DFT results

Formula  Symmetry  System  Theory  Remark  Result
Ba10MgCd  I4/mmm  -  GGA-PBEsol  -  crystal density 4.071 g/cm³; average nearest-neighbor distance 3.952 angstrom; lattice constant a 6.062 angstrom; unit cell dimension c 33.53 angstrom; d_avg (Ba site to first-shell neighbours) 4.253 angstrom
SNF  P-42_1c, #114  at 4 GPa  HSE06+D3(BJ)  without LO-TO splitting  highest Γ-point phonon frequency 1223 1/cm
Cr2WNi9  P-3m1, #164  -  AM05  -  D(E) averaged from about 0.4 eV below to about 0.4 eV above E_F 0.986 states/eV per atom; spin polarization near E_F 59.50 %; highest spin moment of any atom 2.549 μ_B
Na2CuAg3Cl6  C2, #5  -  GGA-PBEsol  without LO-TO splitting  highest Γ-point phonon frequency 243 1/cm
SrTiF6  R-3m, #166  -  GGA-PBEsol  -  VRH shear modulus G 15.55 GPa; E_VRH 43.09 GPa; elastic modulus C11 85.86 GPa; elastic modulus C12 64.63 GPa; elastic modulus C13 36.26 GPa
Ta3Cr  P4/mmm, #123  (100) in-plane biaxial strain of +2%  GGA-PBEsol  without LO-TO splitting  highest Γ-point phonon frequency 250 1/cm
LiYSSe  R3m, #160  -  MS1  -  E_f -1.91 eV atom⁻¹
K2SiP2  Ibam  -  r²SCAN+D3(BJ)  -  low-frequency dielectric constant 8.7